Ru2 Sc1 V1 (#225) / r2SCAN meta-GGA / spectral position of the reflectivity minimum: 520 nm / reflectivity at the dip wavelength: 56 %
Fe6 Pt1 Rh1 (#123) / r2SCAN meta-GGA / spectral position of the reflectivity minimum: 390 nm / reflectivity at the dip wavelength: 52 %
Sc1 Se8 Zr4 (#166) / r2SCAN meta-GGA / spectral position of the reflectivity minimum: 400 nm / reflectivity at the dip wavelength: 20 %
Mg2 Pt1 Si2 (#127) / r2SCAN meta-GGA / spectral position of the reflectivity minimum: 410 nm / reflectivity at the dip wavelength: 42 %
Ag2 Pd1 Y1 (#139) / r2SCAN meta-GGA / spectral position of the reflectivity minimum: 440 nm / reflectivity at the dip wavelength: 45 %
Hf1 Rh6 Sc5 (#65) / r2SCAN meta-GGA / spectral position of the reflectivity minimum: 420 nm / reflectivity at the dip wavelength: 29 %
Au2 La3 Pt4 (#12) / r2SCAN meta-GGA / spectral position of the reflectivity minimum: 740 nm / reflectivity at the dip wavelength: 44 %
Cu1 Ir1 S4 (#14) / r2SCAN meta-GGA / spectral position of the reflectivity minimum: 500 nm / reflectivity at the dip wavelength: 27 %
La1 Mg11 (#141) / r2SCAN meta-GGA / spectral position of the reflectivity minimum: 520 nm / reflectivity at the dip wavelength: 73 %
Au3 Ga3 Y1 (#11) / r2SCAN meta-GGA / spectral position of the reflectivity minimum: 480 nm / reflectivity at the dip wavelength: 56 %
As1 La1 Sc1 (#129) / r2SCAN+rVV10 / spectral position of the reflectivity minimum: 470 nm / reflectivity at the dip wavelength: 32 %
Fe1 Ga1 Zn2 (#139) / r2SCAN meta-GGA / spectral position of the reflectivity minimum: 700 nm / reflectivity at the dip wavelength: 54 %
Ag1 Ba5 Mg4 (#123) / r2SCAN meta-GGA / spectral position of the reflectivity minimum: 740 nm / reflectivity at the dip wavelength: 40 %
Rh3 Ti2 Zn2 (#12) / r2SCAN meta-GGA / spectral position of the reflectivity minimum: 560 nm / reflectivity at the dip wavelength: 49 %
Ni1 Ti1 V1 (#129) / r2SCAN meta-GGA / spectral position of the reflectivity minimum: 490 nm / reflectivity at the dip wavelength: 52 %
Ba1 Ga1 Ge1 Ir2 (#107) / r2SCAN meta-GGA / spectral position of the reflectivity minimum: 500 nm / reflectivity at the dip wavelength: 40 %
Ga1 Ni1 Rh1 Ti1 (#119) / r2SCAN meta-GGA / spectral position of the reflectivity minimum: 440 nm / reflectivity at the dip wavelength: 49 %
Au1 C2 Sb1 Y4 (#187) / r2SCAN meta-GGA / spectral position of the reflectivity minimum: 700 nm / reflectivity at the dip wavelength: 43 %
CaLaBi (I4/mmm) / r2SCAN+rVV10 / spectral position of the reflectivity minimum: 670 nm / reflectivity at the dip wavelength: 29 %
Ag1 C1 Ti2 (#194) / r2SCAN meta-GGA / spectral position of the reflectivity minimum: 420 nm / reflectivity at the dip wavelength: 35 %
Pd2AuAl3 (P4/mmm) / r2SCAN meta-GGA / spectral position of the reflectivity minimum: 690 nm / reflectivity at the dip wavelength: 49 %
ThP (Fm-3m) / r2SCAN meta-GGA / spectral position of the reflectivity minimum: 630 nm / reflectivity at the dip wavelength: 15 %
Ca1 In1 Mg1 Pt1 (#38) / r2SCAN meta-GGA / spectral position of the reflectivity minimum: 520 nm / reflectivity at the dip wavelength: 46 %
Ag1 Te4 Y5 (#87) / r2SCAN+rVV10 / spectral position of the reflectivity minimum: 480 nm / reflectivity at the dip wavelength: 23 %
Y3Au2Al4 (C2/m) / r2SCAN meta-GGA / spectral position of the reflectivity minimum: 410 nm / reflectivity at the dip wavelength: 44 %
Mg2 Rh1 Sc1 (#63) / r2SCAN meta-GGA / spectral position of the reflectivity minimum: 550 nm / reflectivity at the dip wavelength: 48 %
Ba1 Nb7 O9 (#123) / r2SCAN meta-GGA / spectral position of the reflectivity minimum: 460 nm / reflectivity at the dip wavelength: 39 %
SrMg2PtAu (I4mm) / r2SCAN meta-GGA / spectral position of the reflectivity minimum: 670 nm / reflectivity at the dip wavelength: 62 %
Hf1 Rh2 Sn2 (#59) / r2SCAN meta-GGA / spectral position of the reflectivity minimum: 520 nm / reflectivity at the dip wavelength: 41 %
Mg3 Pd2 Ti1 (#227) / r2SCAN meta-GGA / spectral position of the reflectivity minimum: 610 nm / reflectivity at the dip wavelength: 58 %
Mg2TiRh4Ga (P4/mmm) / r2SCAN meta-GGA / spectral position of the reflectivity minimum: 570 nm / reflectivity at the dip wavelength: 50 %
Ir1 Pt1 W1 (#44) / r2SCAN meta-GGA / spectral position of the reflectivity minimum: 650 nm / reflectivity at the dip wavelength: 58 %